| crystal | symmetry | case | functional | remark | result |
|---|---|---|---|---|---|
| Si-Si oxidation in SiF3-SiH3 (Si cluster model) by aqueous H2O2 + HCl | - | multi-step oxidation pathway, 3 extra explicit waters, 1 mol L⁻¹ pre-associated etchant | ωB97M-V/SMD//B3LYP-D4 | this method missed its lab check; in ωB97M-V/SMD it lies below a neighboring minimum, so is no barrier from that side | Gibbs free energy of the first transition state (Si-O bond formation and H transfer) relative to the separated reactants at 25 °C 44.8 kJ/mol |
| TS of H3O⁺-assisted aqueous acid hydrolysis of the Al–Sb bond in the AlCl2(H2O)–SbH2 cluster model of AlSb | - | 3 further explicit waters, etchant at 1 mol/L, hydrolysis; at this point: Al-Sb breaks and H transfer | B3LYP-D4/C-PCM | - | Al–Sb_LG distance (LG: leaving group) 2.778 Å; imag. freq. (abs. value) 1146 cm^-1 |
| a single Cr adatom at a B step (with a triangular microfacet) of Ir(111) | - | - | transition-state theory on RPBE with r2SCAN+rVV10's prefactor | the same calculation in r2SCAN+rVV10 missed its lab check on barriers | edge-diffusion jump rate per path along the base of the step at 25 °C 3.9e+06 s⁻¹; edge-diffusion jump rate per path along the base of the step at 100 °C 5.4e+07 s⁻¹; edge-diffusion jump rate per path along the base of the step at 250 °C 1.1e+09 s⁻¹; edge-diffusion jump rate per path along the base of the step at 400 °C 5.6e+09 s⁻¹ |
| thermal ALD of IrAl on Al/Ir-terminated IrAl(110) from Ir(Me-amd)(CO)2, then Al(CH3CH(CH2)CH3)3 | - | doses: 10 Pa for 2 s then 100 Pa for 10 s, with 5 s purges, Me-amd: N,N'-dimethylacetamidinate | a mean-field microkinetic model on optB88-vdW//rev-vdW-DF2 (worse than guessing on published processes) | this model missed its lab check; growth from the precursor alone may be false; the precursor already loosens a ligand as it lands; the model has no sink for the precursor's carbon, so any that stays limits growth; unlimited, CVD-like growth from an endless supply of gas, off the film's composition, with solid C favoured | net Al gain per ALD cycle at a substrate temperature of 200 °C 0.028 atoms/nm²; net Ir gain per ALD cycle at a substrate temperature of 200 °C 5.7 atoms/nm² |
| tetragonal STO | I4/mcm | substitutional technetium on the titanium site (Tc_Ti), charge +3, atom: Ti with 6 O at 1.93 to 2.00 Å, 5.5 Å from the defect | r²SCAN | - | ground-state q_Bader(Ti) 2.31 e; change in Ti Bader charge relative to the perfect crystal 0.02 e |
| (101) surface of α-cristobalite SiO2 with 4.9 Q³ silanols/nm² | - | band of the Si-O stretch of OH bonded to Si (mixed with the bend of OH bonded to Si; motion of the slab's own bonds; the lower in wavenumber of 2 such; 2 modes per cell) at the reacting site before the step O-SiMe3* + SiH(NMe2)3 → O-SiH(NMe2)2* + SiMe3(NMe2) (earlier: SiMe3(NMe2) binds at O-H and loses NMe2 as HNMe2), 1.6 nm² supercell | r2SCAN+rVV10 | - | avg. bond length (stretching bonds) 1.631 Å; interatomic force constant along the bond axis, from the Cartesian Hessian 26.1 eV/Å²; weight of the assigned motion in the band 55 % |
| aluminum (111) surface with a quarter of its top-layer atoms replaced by tin | - | - | r2SCAN+rVV10 | the added element's arrangement is assumed | electron work function 4.32 eV |
| O vacancy with added NH near the a-HfO2/a-SiO2 interface | - | a-HfO2 side of interface 1, d = 1.2 Å | HISS | one site in one model; shallow levels aren't counted; the passivant doesn't stay bonded at the defect; includes a wider rearrangement of the stack; a more oxidized form may be more stable; its depth differs with its charge | stable charge state at the VBM of amorphous HfO2 6 e; thermodynamically stable charge state for EF at the a-HfO2 CBM 0.00 e |
| the reaction CH3CH2O* → CH3CHO* + H* on Pt(111) | - | - | rev-vdW-DF2 | this method missed its lab check | activation energy from the adsorbed reactant 0.18 eV |
| V_Ga near the interface of pseudomorphic Al0.5Ga0.5N on GaN(0001) | - | in GaN, 6.2 Å from interface 1 (GaN (0001), Ga face, against Al0.5Ga0.5N), 4 N neighbours | HSE | one site in one model; this method missed its lab check | thermodynamic charge-state transition energy (0/-1) from the valence band top of GaN 1.39 eV; trap depth below the GaN conduction band edge, 0/-1 transition 1.82 eV; thermodynamic charge-state transition energy (0/-1) from the valence band top of Al0.5Ga0.5N 1.87 eV; trap depth below the Al0.5Ga0.5N conduction band edge, 0/-1 transition 2.28 eV; thermodynamic charge-state transition energy (-1/-2) from the valence band top of GaN 1.82 eV; trap depth below the GaN conduction band edge, -1/-2 transition 1.39 eV |
| Zn_Hf point defect close to the interface of amorphous HfO2 on amorphous InGa3Zn2O8 | - | 1.0 Å deep in the a-HfO2 layer measured from interface 1, bonded to 5 O | HSE | one site in one model; this method missed its lab check | a_iso (17O, atom with the most spin, q = -1) -39.0 MHz |
| Co(s) growth from the gas-phase reactants CoH(PF3)4 + 2 O2 with 4 POF3 and 1/2 H2 as gaseous by-products | - | - | r2SCAN+rVV10//rev-vdW-DF2 | this method missed its lab check, putting depositions too far uphill | ΔE_elec of reaction -9.66 eV; Gibbs free energy of reaction at 200 °C and 1 bar partial pressure of each gas -10.53 eV; Gibbs free energy of reaction at 300 °C and 1 bar partial pressure of each gas -10.70 eV; Gibbs free energy of reaction at 400 °C and 1 bar partial pressure of each gas -10.87 eV |
| the gas-phase abstraction Rh(MeCp)(chd) + NH2 → Rh(cyclo[CH2CHCHCHCHCH])(MeCp) + NH3 | - | chd: 1,3-cyclohexadiene | ωB97X-D3(BJ) | - | Hirshfeld charge of Rh in the first product 0.30 e; length of the newly formed N–H bond in the second product 1.01 Å; second-product Mayer bond order for the newly created N–H bond 1.00; q(N) (Hirshfeld, second product) -0.33 e |
| β-silicon nitride | - | aluminum–silicon defect pair (Al_Si–Si_N), N site type: 3 × Si at mean 1.73 Å, spin polarization 1 μB at q = +3 and 0 μB at q = +2, metastable minimum used for q = +3 | HSE | it has rearranged away from the named sites; one charge is never the lowest (negative U); such values missed their lab check | lattice relaxation energy in charge state +3, starting from the relaxed structure of charge state +2 0.82 eV; Huang–Rhys factor S for relaxation in charge state +3 from the geometry of charge state +2 14; energy of the effective phonon mode at charge +3, 1D configuration coordinate for the +3/+2 transition 50 meV; lattice relaxation energy in charge state +2, starting from the relaxed structure of charge state +3 0.94 eV; Huang–Rhys factor S for relaxation in charge state +2 from the geometry of charge state +3 15; energy of the effective phonon mode at charge +2, 1D configuration coordinate for the +3/+2 transition 56 meV |
| WSSe bilayer halfway between AbA BcB and AbA CaC stacking, lower layer S-W-Se and upper layer Se-W-S from the bottom | - | under a normal load of 4 GPa, stacking sequence read from the bottom, uppercase = anion | optB86b-vdW | not checked against measurements; sensitive to the choice of valence shells | ΔH relative to AbA BcB 37.21 meV per unit cell; interlayer distance between facing atomic planes 3.000 Å |
| a shorted capacitor of polar (Pca21) Hf0.5Zr0.5O2 (001) between W(110) electrodes | - | 8 cation planes thick, ordered alloy, bcc W strained to fit the film, abrupt single-domain model, polarization counted from cubic fluorite, polarized from bottom to top, with one added H atom between cation planes 6 and 7 from the bottom, one per 79 Å², neutral cell, planes counted from the interface that the polarization points away from | r2SCAN+rVV10 | not checked against measurements | Fermi-level density of states of cation layer 7 0.0086 per eV per cation; Fermi-level density of states of cation layer 8 0.22 per eV per cation |
| wurtzite zinc(II) oxide | P6_3mc | substitutional lead on the zinc site (Pb_Zn), spin state with total moment 0 μB for defect charge +2 and 1 μB for defect charge +1 | DD-r2SCAN | - | (2+/1+) charge transition level above the VBM 1.46 eV; (2+/1+) charge transition level below the CBM 1.89 eV |
| RhCl(PF3)2* dissociation to Rh(PF3)2* + Cl* on CO/Rh(211) with 7.3 CO species/nm² | - | 1.78 nm² surface supercell | harmonic transition-state theory on r2SCAN+rVV10//rev-vdW-DF2 | the same calculation in rev-vdW-DF2 missed its lab check on clean surfaces' barriers; it may split as it lands; the slab's lower magnetic state isn't used; may be too fast, as any rise to the separated fragments isn't counted | log10 of the forward rate coefficient in s⁻¹ at 200 °C 10.7; log10 of the forward rate coefficient in s⁻¹ at 300 °C 11.0; log10 of the forward rate coefficient in s⁻¹ at 400 °C 11.2 |
| the second transition state in the aqueous cleavage of the Ti-O bond of Ti(OH)2F-OTi(OH)3 (a cluster model of TiO2) by H3PO4 | - | 3 further explicit waters, etchant at 1 mol/L, a path on which the metal first binds the new group; at this point: 2 H transfers | B3LYP-D4/C-PCM | - | Ti–O_LG distance (LG: leaving group) 2.044 Å; imag. freq. (abs. value) 836 cm^-1 |
| amorphous indium gallium zinc oxide with an atomic ratio of In:Ga:Zn = 1:1:4 | - | Zn atom (neighbours O at 2.05, 2.09, 2.09 and 2.21 Å; H at 1.89 Å; nearest metal Ga at 2.90 Å; 1.7 Å from the defect) at an O vacancy holding one H (charge 0; as H on metal; the missing O was bonded to 1 Ga and 2 Zn; nearest metals Zn at 1.7 Å, Ga at 1.8 Å, Zn at 2.1 Å, Zn at 3.1 Å and Zn at 3.2 Å) | LAK on r2SCAN geometries | a learned potential made the glass; it may ionize in a larger cell; this form is never the stable one in HSE06 | s contribution to the local spin moment in the PAW sphere 0.004 electrons; l = 1 projected spin population in the atom's PAW augmentation sphere 0.011 electrons; d-projected spin population within the atomic PAW sphere 0.018 electrons |
| monoclinic zirconium dioxide | - | carbon–niobium defect pair (C_O–Nb_Zr), charge -2, spin 1/2, on the O site with 4 Zr at a mean 2.21 Å, about C1 symmetry, nucleus: Zr with 7 O at 2.06 to 2.27 Å, 3.46 Å from the atom with the most spin | r2SCAN on HSE06 geometries | not checked against measurements | ⁹¹Zr quadrupole coupling constant CQ -21.3 MHz |
| polar orthorhombic (Pca21) Hf0.25Zr0.75O2 with Mg on 3.12% of the cation sites and compensating vacancies on 1.56% of the O sites | - | stress-free, one quasi-random Zr24Hf7MgO63 cell, single domain, axis 1 the long one and 3 along the polarization as counted from fluorite | GGA-PBEsol | not checked against measurements | elastic constant C44 78 GPa; elastic constant C55 77 GPa; elastic constant C66 112 GPa |
| freestanding (100)-oriented film of rocksalt AlN (Fm-3m, 8 cation layers thick) | - | 2×2 slab model with a 32 Å² cross section, 3 H2O added to each of its two faces | LDA on r2SCAN+rVV10 geometries | not checked against measurements; it may have no barrier to the lower form; only metastable | relative energy (bulk P63mc wurtzite plus free H2O at 0 K set to zero) 2.4 meV per cation |
| amorphous InGaZnO4 | - | H atom (neighbours Zn at 1.72 Å (which has 3 O), In at 1.99 Å (5 O); nearest O at 2.60 and 2.85 Å) at an O vacancy holding one H (charge 0; as H on metal; the missing O was bonded to 3 In and 1 Zn; nearest metals Zn at 1.8 Å, In at 2.2 Å, In at 2.4 Å, In at 2.4 Å and Ga at 3.7 Å) | HSE06 on r2SCAN geometries | a learned potential made the glass; it may ionize in a larger cell; this form is never the stable one in HSE06 | s contribution to the local spin moment in the PAW sphere 0.023 electrons |